DFT results

| compound | space group | case | theory | result |
|---|---|---|---|---|
| AuNCO | P2_1/m | on the lattice of AgNCO | r²SCAN+D3(BJ) | mean distance to the nearest neighbour 1.399 Å; mean distance from the Au site to its 2 nearest neighbours 2.025 Å |
| thallium cadmium rhodium chloride (TlCdRhCl6) | P312 | +1% biaxial strain in the (10-10) plane, other dimensions held | HSE06 | mean distance to the nearest neighbour 2.483 Å; shortest distance from Tl to its first shell of neighbours 3.276 Å; longest distance from Tl to its first shell of neighbours 3.297 Å |
| silver thallium indium iodide (Ag2TlInI4) | P2/m | on the lattice of Na2TlInI4 | r2SCAN | mean distance to the nearest neighbour 3.285 Å; mean distance from the Ag site to its 6 nearest neighbours 3.187 Å |
| ordered PbGe0.25Sn0.75 | Cmm2 | +3.6% uniaxial strain along [001], other dimensions held | r2SCAN | mean distance to the nearest neighbour 2.837 Å; shortest distance from Pb to its first shell of neighbours 2.824 Å; longest distance from Pb to its first shell of neighbours 3.019 Å |
| ordered Si0.5Sn0.5 | R-3m | +1% uniaxial strain along [0001], other dimensions held | r2SCAN | mean distance to the nearest neighbour 2.564 Å; shortest distance from Si to its first shell of neighbours 2.520 Å; longest distance from Si to its first shell of neighbours 2.608 Å |
| SnSi13 | R3m | on the lattice of GeSi13 | r2SCAN | mean distance to the nearest neighbour 2.338 Å; mean distance from the Sn site to its 4 nearest neighbours 2.490 Å |
| bismuth oxyselenide | I4/mmm | +1.5% shear strain between [001] and [110] | HSE06 | mean distance to the nearest neighbour 2.485 Å; shortest distance from Se to its first shell of neighbours 3.234 Å; longest distance from Se to its first shell of neighbours 3.876 Å |
| Hf2N2Se | P6_3/mmc | on the lattice of Hf2N2S | r2SCAN | mean distance to the nearest neighbour 2.252 Å; mean distance from the Se site to its 12 nearest neighbours 2.973 Å |
| barium gallium aluminum selenide (BaGaAlSe4) | P4/nbm | +1.5% biaxial strain in the (001) plane, other dimensions held | HSE06 | mean distance to the nearest neighbour 2.556 Å; shortest distance from Al to its first shell of neighbours 2.399 Å; longest distance from Al to its first shell of neighbours 2.399 Å |
| Mg2La2Ag3AuIn2 | C2 | on the lattice of Mg2La2Ag3AuAl2 | r2SCAN | mean distance to the nearest neighbour 2.808 Å; mean distance from the In site to its 8 nearest neighbours 2.902 Å |
| AgCuSc2Se4 | I-42m | +1.5% uniaxial strain along [001], other dimensions held | r2SCAN | mean distance to the nearest neighbour 2.509 Å; shortest distance from Sc to its first shell of neighbours 2.587 Å; longest distance from Sc to its first shell of neighbours 2.587 Å |
| intermetallic NbRh | P4/mmm | +2.4% shear strain between [100] and [001] | r2SCAN | mean distance to the nearest neighbour 2.763 Å; shortest distance from Rh to its first shell of neighbours 2.763 Å; longest distance from Rh to its first shell of neighbours 2.850 Å |